First-principles data

HSE run on beta-Si3N4 (P63/m), C on Si's site next to a vacancy of N, on the N site with 3 Si neighbours at a mean 1.74 Å, net spin 1 μB at charge 0 and 0 μB at charge -1, in a metastable form at charge 0 finished: ΔQ in the one-dimensional configuration coordinate diagram (0/-1) = 1.22 amu^½ Å, ΔR_max between charge states 0 and -1 = 0.25 angstrom
HSE06 ΔSCF on r2SCAN geometries run on h-BN (P63/mmc), Al on B's site next to C on B's site, at the measured lattice, charge +1, atom: C with 3 N at 1.33 to 1.39 Å, part of the defect (remark: such values missed their lab check) finished: C 1s BE shift referenced to the carbon-on-nitrogen defect with charge -1 = 10.25 eV
HSE06 ΔSCF on r2SCAN+rVV10 geometries run on silicon (100) surface in the 2×1 reconstruction with one hydrogen atom bonded to each dimer atom, C atom (in C5H7NiO2; bonded to O and 2 C; one of 2 alike) of the adsorbed product of the step Si-H* + Ni(acac)2 → Si-Ni(acac)* + Hacac, at a coverage of 0.85/nm² (remark: its lab check passed, but had no case like this; the product may have lower forms; less sure, as electrons probably drifted into a level that the hole pulls down) finished: C 1s binding energy (referenced to the vacuum level of the adsorbate-free surface, calibrated to one measured line) = 291.06 eV
PBEsol on r2SCAN+rVV10 geometries run on 8-formula-unit perovskite BaZrO3 cell containing 1 Ba in place of Zr and 1 vacant O site, zero-stress geometry in P1, lowest-energy atomic arrangement found, axes chosen so that apc ≤ bpc ≤ cpc (remark: this method missed its lab check) finished: optical relative permittivity parallel to a = 4.82, high-frequency relative permittivity ε∞ in the b direction = 4.88, c-axis electronic dielectric constant = 4.89
r²SCAN run on 2H-WSe2, Cl substitutional on Se neighboring a Re substitutional on W, 2H stacking, cell parameters taken from experiment, defect charge 0 (remark: such values missed their lab check, which had only other elements) finished: Se 3d binding-energy shift from the defect-free crystal in the initial-state approximation (average of 4 atoms 4.2 Å from the defect center) = 0.05 eV, W 4f binding-energy shift from the defect-free crystal in the initial-state approximation (average of 2 atoms 4.3 Å from the defect center) = -0.02 eV, Se 3d binding-energy shift from the defect-free crystal in the initial-state approximation (average of 2 atoms 4.7 Å from the defect center) = 0.09 eV, initial-state W 4f core-level binding energy shift relative to the pristine crystal for an atom 5.3 Å from the defect center = 0.06 eV
rev-vdW-DF2 run on Si2Cl6* → 2 SiCl3* reaction on silicon-terminated Mo3Si(110) carrying a 3.0 nm⁻² CO precoverage, surface cell area 1.35 nm² (remark: this method missed its lab check on clean surfaces' barriers; any barrier to entering the layer is left out; DFT didn't follow the whole path) finished: transition-state energy relative to the gas-phase reactant = -0.14 eV
binary-encounter-Bethe (BEB) theory on G0W0 levels//ωB97X-D3(BJ) run on gaseous Zr(MeCp), name: (methylcyclopentadienyl)zirconium (remark: not checked against measurements; a ground state's spin is unsure) finished: total cross section for ionization by electron impact at 50 eV = 23.2 Å², total cross section for ionization by electron impact at 70 eV = 23.4 Å², total cross section for ionization by electron impact at 100 eV = 22.0 Å², total cross section for ionization by electron impact at 200 eV = 16.7 Å², total cross section for ionization by electron impact at 500 eV = 9.56 Å², total cross section for ionization by electron impact at 1000 eV = 5.73 Å²
RPBE//rev-vdW-DF2 run on IrCl3 adsorbed on Ir(111) precovered with 4.8 C2H5 per nm², 1.03 nm² cell (remark: the same calculation in rev-vdW-DF2 missed its lab check on clean surfaces; it may split as it lands) finished: ΔE_ads relative to the clean surface (positive = weaker adsorption) = 1.79 eV